Simulation summary

Task: estimate the the RPA on parting layers (on PBEsol's orbitals, with r²SCAN+rVV10's spacing and relaxation) result for BiO(NO$_3$) (Aem2, orthorhombic).
Answer: E$_{exf}$ (RPA) 13.2 meV Å⁻²

Q: What does r2SCAN meta-GGA give for Ti$_7$WN$_8$ (Fm-3m, cubic)?
A: The magnetic moment per atom is 0.0 μB per atom.

Task: estimate the r2SCAN meta-GGA result for L21 Ru$_2$VGe(110) surface.
Answer: workfunction 4.5 eV

Q: What does r²SCAN+rVV10 give for Cs$_3$C$_8$(0001) surface (P-6m2, hexagonal)?
A: The E$_{surf}$ is 0.1 J/m2.

Q: What does r2SCAN meta-GGA give for HfTa$_2$VPbB$_4$ (Immm, orthorhombic)?
A: The Wulff-shape surface energy Σγ_hkl A$_{hkl}$/ΣA_hkl is 0.47 J/m2, the percentage of total facet area from the dominant form in the equilibrium morphology is 87 %, the Wulff shape flatness is 11.63, the elongation of the Wulff shape is 1.2 and the ECS sphericity is 0.39.

Task: estimate the r2SCAN meta-GGA result for BaCu$_4$Ag (Cmmm, orthorhombic).
Answer: E$_{form}$ 0.0 eV atom⁻¹

Q: What does HSE06+D3 give for Cd$_2$NF (I4$_1$/amd, tetragonal)?
A: The E$_{form}$ is -0.5 eV atom⁻¹.

Task: estimate the r2SCAN meta-GGA result for BaSnGe (P3m1, trigonal).
Answer: atomic volume 32 Å³ per atom